DFT results

| Crystal | Space group | System | Theory | Remark | Result |
|---|---|---|---|---|---|
| Fe2Co5Ni3 | P3m1 | Mn substituting for Fe (next to 3 Co, 6 Fe and 3 Ni), 16.7% Mn | PBEsol+DMFT | - | largest lasting moment of a d shell in the paramagnet 1.248 μB; largest instantaneous moment of a d shell 2.419 μB |
| CsCr₅S₈ | #12 | neutral He at an interstitial site, 28-atom cell | r2SCAN+rVV10 | not the ground state | net spin moment of the cell 30 μB; largest spin moment on one atom 2.931 μB |
| Au3In5Sb | Imm2 | (010) surface, 20.9 Å film | DFT-HSE06 | - | calculated band gap 0.00 eV |
| MgMoRh₂ | #123 | Mg-site Ca, 1 in 8 | DFT-PBEsol | - | density of states within about 0.4 eV of the Fermi level 0.678 states/eV per atom |